With r2SCAN meta-GGA, we obtain for AgGeSbO$_5$ (C2/c, monoclinic) a single-axis rms displacement u$_{rms}$ (Ag, 0 K) of 0.048 Å, a single-axis rms displacement u$_{rms}$ (Ge, 0 K) of 0.034 Å, a single-axis rms displacement u$_{rms}$ (Sb, 0 K) of 0.029 Å and a single-axis rms displacement u$_{rms}$ (O, 0 K) of 0.058 Å.

Calculations on Na$_4$Zr$_2$Si$_3$O$_{12}$ (R-3c, rhombohedral) with r2SCAN meta-GGA yield a single-axis rms displacement u$_{rms}$ (Na, 0 K) of 0.078 Å, a single-axis rms displacement u$_{rms}$ (Zr, 0 K) of 0.033 Å, a single-axis rms displacement u$_{rms}$ (Si, 0 K) of 0.042 Å and a single-axis rms displacement u$_{rms}$ (O, 0 K) of 0.064 Å.

With r2SCAN meta-GGA, we obtain for wurtzite CdO (P63mc) a single-axis rms displacement u$_{rms}$ (Cd, 0 K) of 0.043 Å and a single-axis rms displacement u$_{rms}$ (O, 0 K) of 0.060 Å.

Calculations on BaPd$_2$S$_4$ (P2$_1$/m, monoclinic) with r2SCAN meta-GGA yield a single-axis rms displacement u$_{rms}$ (Ba, 0 K) of 0.043 Å, a single-axis rms displacement u$_{rms}$ (Pd, 0 K) of 0.038 Å and a single-axis rms displacement u$_{rms}$ (S, 0 K) of 0.051 Å.

With r2SCAN meta-GGA, we obtain for Ca$_5$Ge$_3$O$_{11}$ (P-1, triclinic) a single-axis rms displacement u$_{rms}$ (Ca, 0 K) of 0.049 Å, a single-axis rms displacement u$_{rms}$ (Ge, 0 K) of 0.036 Å and a single-axis rms displacement u$_{rms}$ (O, 0 K) of 0.060 Å.

Calculations on SrMg$_{14}$FeO$_{16}$ (Pmmm, orthorhombic) with r²SCAN+U yield a single-axis rms displacement u$_{rms}$ (Sr, 0 K) of 0.035 Å, a single-axis rms displacement u$_{rms}$ (Mg, 0 K) of 0.050 Å, a single-axis rms displacement u$_{rms}$ (Fe, 0 K) of 0.039 Å and a single-axis rms displacement u$_{rms}$ (O, 0 K) of 0.055 Å.

Calculations on Mg$_6$In$_2$N (Fm-3m, cubic) with r2SCAN meta-GGA yield a single-axis rms displacement u$_{rms}$ (Mg, 0 K) of 0.061 Å, a single-axis rms displacement u$_{rms}$ (In, 0 K) of 0.042 Å and a single-axis rms displacement u$_{rms}$ (N, 0 K) of 0.060 Å.

With r²SCAN+rVV10, we obtain for Cs2La2CeS6 (C2/m) a single-axis rms displacement u$_{rms}$ (Cs, 0 K) of 0.050 Å, a single-axis rms displacement u$_{rms}$ (La, 0 K) of 0.039 Å, a single-axis rms displacement u$_{rms}$ (Ce, 0 K) of 0.036 Å and a single-axis rms displacement u$_{rms}$ (S, 0 K) of 0.056 Å.

With r2SCAN meta-GGA, we obtain for Yb$_4$OCl$_6$ (P6$_3$mc, hexagonal) a single-axis rms displacement u$_{rms}$ (Yb, 0 K) of 0.040 Å, a single-axis rms displacement u$_{rms}$ (O, 0 K) of 0.056 Å and a single-axis rms displacement u$_{rms}$ (Cl, 0 K) of 0.059 Å.

With r²SCAN+rVV10, we obtain for Sr6N2Te3 (I4/mmm) a single-axis rms displacement u$_{rms}$ (Sr, 0 K) of 0.045 Å, a single-axis rms displacement u$_{rms}$ (N, 0 K) of 0.061 Å and a single-axis rms displacement u$_{rms}$ (Te, 0 K) of 0.042 Å.

Calculations on BaGe$_2$F$_6$ (C2/c, monoclinic) with r2SCAN meta-GGA yield a single-axis rms displacement u$_{rms}$ (Ba, 0 K) of 0.041 Å, a single-axis rms displacement u$_{rms}$ (Ge, 0 K) of 0.051 Å and a single-axis rms displacement u$_{rms}$ (F, 0 K) of 0.075 Å.

With r2SCAN meta-GGA, we obtain for CaF2 (Fm-3m) a single-axis rms displacement u$_{rms}$ (Ca, 0 K) of 0.046 Å and a single-axis rms displacement u$_{rms}$ (F, 0 K) of 0.061 Å.